First-principles data

With PBE+D3, we obtain for orthorhombic InGaAsP (space group Pmc2₁) an energy relative to the composition-weighted average of InGaP₂ and InGaAs₂ in their Pmc21 forms of -3.637 meV/atom.